Simulation summary

Calculations on Mg4RhPd3 in R-3m with DFT-r2SCAN yield a real part of the dielectric function at 633 nm of -8.2 and an ε″(633 nm) of 15.
With r2SCAN+rVV10, we obtain for MgXe2 in P4/nmm, #129 a Fermi-level density of states of 0.19 per eV per atom.
With DFT-r2SCAN, we obtain for In5V2Ti4 in P2/m, #10 a logarithmic volume derivative of the magnetic moment of 10.2 and a bulk modulus of 93.8 GPa.
Calculations on Zr3HfCN3 in Pm-3m, #221 with DFT-r2SCAN yield a minimum hafnium–nitrogen bond distance d_min of 2.30 angstrom and a minimum zirconium–carbon bond distance d_min of 2.30 angstrom.